At the r2SCAN level, Va_Hf^{0} (site 3 of 6) in Hf6ZrCN6 in R3m, No. 160 (42-site supercell) shows a density of states within about 0.4 eV of the Fermi level of 0.230 states/eV per atom.
According to vdW-DF3-opt2, CaF2-type platinum dialuminide has a density of states within about 0.4 eV of the Fermi level of 0.390 states/eV per atom.
At the r2SCAN level, Bi substituting for Pt in CuPtF6 in R-3 (1 in 4) shows a density of states within about 0.4 eV of the Fermi level of 0.241 states/eV per atom, a spin polarisation near the Fermi level of -84.18 %, a net spin moment of the cell of 5 μB and a largest spin moment on one atom of 0.887 μB.
According to LDA, Zr6CoSn2 in P-62m, No. 189 has a density of states within about 0.4 eV of the Fermi level of 1.084 states/eV per atom.
According to HSE06, YRuAl11 in C2/m, No. 12 has a density of states within about 0.4 eV of the Fermi level of 0.344 states/eV per atom.
At the HSE06 level, C_N^{0} in Ta6CN2 in P-3m1, No. 164 (36-site supercell) shows a density of states within about 0.4 eV of the Fermi level of 0.320 states/eV per atom.
At the BEEF-vdW level, ZrTiMo2Si4 in Pmm2 shows a density of states within about 0.4 eV of the Fermi level of 0.679 states/eV per atom.
According to r2SCAN+rVV10, N_i^{0} in La3Ni2N3P2 in I4/mmm, No. 139 (50-site supercell) has a density of states within about 0.4 eV of the Fermi level of 0.296 states/eV per atom.